Computed values

| Formula | Symmetry | System | Functional | Remark | Calculated band gap [eV] | measured |
|---|---|---|---|---|---|---|
| α-Bi$_2$O$_3$ | P2$_1$/c | - | HSE06 | - | 3.37 | band gap 2.8 eV (α, monoclinic) |
| Sc$_4$S$_4$TeSe | C2/m | - | GGA-PBEsol | - | 0.87 | - |
| Ag$_2$GaBTe$_2$Se$_2$ | C2 | - | PBEsol+D3 | - | 0.96 | - |
| CoNi$_7$ | Fm$\bar{3}$m | - | PBEsol+SOC | - | 0.00 | - |
| CuPbAsO$_4$ | P$\bar{1}$ | biaxial ε$_∥$ = +0.75%, (001) plane | LDA | doubtful: a label or description may not fit the structure that was computed | 1.92 | - |
| MoNiAl$_2$ | Fm$\bar{3}$m | biaxial ε$_∥$ = +3%, (001) plane | HSE03 | - | 0.00 | - |
| ZnAlBO$_4$ | I$\bar{4}$ | under an applied pressure of 8 GPa | DD-r²SCANH | - | 8.42 | - |
| C54 TiGe2 | Fddd | -2% biaxial strain in the (100) plane | r²SCAN+D3(BJ)-ATM | - | 0.00 | unstrained TiGe2 (Fddd): band gap 0 eV (metallic, no gap) |
| CaIr$_2$SiPb | I4mm | - | HSE06 | - | 0.00 | - |
| InAlPAs | Cc | - | WC | - | 1.18 | - |
| BaCaZn$_2$Ga$_2$ | P$\bar{3}$m1 | - | HSE06 | - | 0.00 | - |
| Na3In3SeS5 | P31m | - | HSE06 | - | 2.74 | - |